Calculated properties

Q: What does r2SCAN+rVV10 give for rhombohedral CsGeI3(11-20) on an orthorhombic RuP2(101) substrate?
A: The W_sep is 0.66 J/m², the shortest interfacial contact distance is 2.42 Å and the interface dipole potential step ΔV is 0.24 eV.

Task: estimate the DFT-HSE06 result for Be in place of Al or Ga at the interface of Al0.25Ga0.75As on GaAs(001) (1.56×10¹⁴ per cm²).
Answer: relative energy (Ga site in bulk-like GaAs vs. main interface site) -0.03 eV, energy to move the dopant from the main interface site to the Ga site in the third atomic layer of GaAs 0.00 eV, E_rel (Al site, Al0.25Ga0.75As atomic layer 2, main interface site = 0) 0.01 eV and relative energy (Al site in bulk-like Al0.25Ga0.75As vs. main interface site) 0.04 eV

Q: What does r2SCAN+rVV10 with HSE06 band edges give for a tetragonal Cu2HgGeS4(001)/rhombohedral LaCuO2(01-12) junction?
A: The valence band step from LaCuO2 to Cu2HgGeS4 is 0.50 eV and the conduction band step from LaCuO2 to Cu2HgGeS4 is -2.24 eV.

Q: What does r2SCAN+rVV10 give for orthorhombic NiSi(001) on a wolframite InNbO4(010) substrate?
A: The shortest interfacial contact distance is 1.69 Å and the interface dipole potential step ΔV is 1.28 eV.

Q: What does r2SCAN+rVV10 with HSE06 band edges give for the cubic V3Ge(110)/cubic BaO(100) interface (remark: this method failed a lab check: a barrier's change between two metals on one substrate)?
A: The n-SBH is 0.17 eV and the p-SBH is 3.05 eV.

Q: What does DFT-r2SCAN give for RhSi on Si(111), with segregated Pt?
A: The interface energy per unit area is 0.42 J/m².

Task: estimate the r2SCAN+rVV10 with HSE06 band edges result for an α-Mg3Sb2(0001)/cubic HfO2(111) junction.
Answer: valence band step from HfO2 to Mg3Sb2 4.56 eV and conduction band step from HfO2 to Mg3Sb2 -0.35 eV

Q: What does DFT-r2SCAN give for the O-terminated diamond(111)–MoRh3 interface?
A: The interface energy per unit area is -2.02 J/m².